First-principles data

When the band of the W-F stretch of F bonded to W (mixed with the bend of OH bonded to two Zn; the lower in wavenumber of 2 such; 2 modes per cell) at the reacting site after the step O-H* + WF6 → O-WF5* + HF on amorphous InGaZnO4 with 6.9 OH/nm² (cell covering 1.2 square nanometres) is calculated with rev-vdW-DF2 (remark: such values missed their lab check in r2SCAN+rVV10; one small patch, and a learned potential made the glass; the product may have lower forms), the harmonic wavenumber (intensity-weighted mean) is 623 cm-1. We ran transition-state theory on rev-vdW-DF2//r2SCAN+rVV10 on the reaction Ge-O-H* + LaCp3 → Ge-O-La(C5H5)2* + CpH (next cycle's ligand exchange; following O-H* + GeCl4 → O-GeCl3* + HCl and then O-GeCl3* + H2O → O-GeCl2(OH)* + HCl and then O-GeCl2(OH)* + H2O → O-GeCl(OH)2* + HCl and then O-GeCl(OH)2* + H2O → O-Ge(OH)3* + HCl; the grafted Ge is bonded to one O of the surface) on α-cristobalite SiO2(101) with 4.9 single silanols per nm² (1.63 nm² cell) (remark: r2SCAN+rVV10 missed its lab check on barriers; the products lie above the transition state) and found that its log10 of the rate constant of crossing the barrier in s⁻¹ (from the adsorbed state, 100 °C) is 7.5, its log10 of the rate constant of crossing the barrier in s⁻¹ (from the adsorbed state, 200 °C) is 8.7, its log10 of the rate constant of crossing the barrier in s⁻¹ (from the adsorbed state, 300 °C) is 9.5 and its log10 of the rate constant of crossing the barrier in s⁻¹ (from the adsorbed state, 400 °C) is 10.0. We ran transition-state theory with Eckart tunneling on PW6B95-D3(BJ)//ωB97X-D3(BJ) on the gas-phase protolysis Ir(acac)3 + CH3OH → Ir(CH3O)(acac)2 + Hacac (Hacac: acetylacetone (enol), acac: acetylacetonate) (remark: the same calculation in ωB97M-V missed its lab check on rates; in ωB97M-V at 300 °C it's limited by the products' separation, so only an upper bound) and found that its log10 of the rate constant in cm³ molecule⁻¹ s⁻¹ (100 °C, high-pressure limit) is -30.2, its log10 of the rate constant in cm³ molecule⁻¹ s⁻¹ (200 °C, high-pressure limit) is -25.2, its log10 of the rate constant in cm³ molecule⁻¹ s⁻¹ (300 °C, high-pressure limit) is -22.3 and its log10 of the rate constant in cm³ molecule⁻¹ s⁻¹ (400 °C, high-pressure limit) is -20.8. When P on Ge's site at the 90° Shockley partial in Ge (space group Fd-3m) (Burgers vector 1/6⟨112⟩, line along ⟨110⟩, glide plane (111), core structure: glide set, with the single-period reconstruction, one defect per 16.1 Å of line) is calculated with dielectric-dependent r2SCAN hybrid on r2SCAN geometries (remark: the same calculation in r2SCAN missed its lab check in Si; an electronic state is unsure), the binding energy to the dislocation (positive if they attract, Fermi level at mid-gap, charge -1 at the core and +1 in the bulk) is 0.46 eV.